Computed values

crystal  space group  case  method  remark  result
orthoenstatite MgSiO3  -  neutral Si vacancy (V_{Si}), Wyckoff position 8c at (0.2, 0.03, 0.84), Si-rich limit  r2SCAN  -  formation energy 12.68 eV
Rb3Fe2H9  No. 194  -  r²SCAN shifted to the HSE06 gap  -  threshold energy for direct absorption of 1 per micrometer 2.98 eV; computed absorption onset energy minus bandgap 0.00 eV; threshold energy for direct absorption of 10 per micrometer 3.14 eV; α at 589 nm (direct transitions only) 0.00 per μm; limiting efficiency of a 0.5-micrometre-thick solar cell based on the direct absorption spectrum 3.3 %
ZrTa2Mn3  No. 123  -  r²SCAN with spin–orbit coupling  -  orbital moment μL of Zr for spins parallel to the a axis -0.005 Bohr magnetons
Fe2PdPt4Cu  No. 99  -  r²SCAN with spin–orbit coupling  -  mL(Pd) with spins along the c direction 0.018 Bohr magnetons; orbital moment μL of Pd for spins parallel to the a axis -0.001 Bohr magnetons; orbital moment μL of Cu for spins parallel to the a axis -0.010 Bohr magnetons
Ba8RhPd2In  P2/m  -  r2SCAN  -  Rh-site Vzz -1.47 ×10²¹ V/m²; ηQ(Rh) 0.90; Pd-site Vzz -3.06 ×10²¹ V/m²; ηQ(Pd) 0.43; magnitude of CQ(Pd) 48.8 MHz; maximum palladium nuclear quadrupole resonance (NQR) frequency 14.1 MHz
Rb2IrBr2Cl4  No. 139  -  r²SCAN+rVV10  -  density of states at the Fermi level with spin-orbit coupling 0.07 per eV per atom
Ca2NbPt4Ge3  No. 115  -  r2SCAN  -  magnitude of CQ(Nb) 2.01 MHz; maximum niobium nuclear quadrupole resonance (NQR) frequency 0.335 MHz
YVO3  No. 14  -  r²SCAN+U  -  electron effective mass me* at 11° to [101] 3.1 m0; electron mass 26° off the c-axis 4.5 m0; electron effective mass along b 7.7 m0
Co3Al  Cmcm  -  r²SCAN with spin–orbit coupling  -  magnetocrystalline anisotropy energy per unit volume 0.21 MJ/m³; anisotropy energy E_ani 0.020 meV per magnetic atom; magnetic anisotropy field HK 0.42 T; magnetic hardness parameter √(K/(μ₀M_s²)) 0.41; theoretical limit of the magnetic energy product (BH)_max 282 kJ/m³
rhombohedral LaAlO3  R-3c  Sr on La's site next to Sr on La's site  HSE06  the host may rearrange around Sr_La–Sr_La(+2)  E_bind (positive if bound) for Fermi energy at the valence band edge 0.20 eV
ScAuP2  No. 129  -  r2SCAN  -  magnitude of CQ(Au) 179 MHz; maximum gold nuclear quadrupole resonance (NQR) frequency 89.4 MHz
Ti2SnO6  P-31m  Cl on O's site, in the growth that favours it most  r²SCAN with HSE06 band edges  further charges may be stable  E_form (EF at midgap) 0.98 eV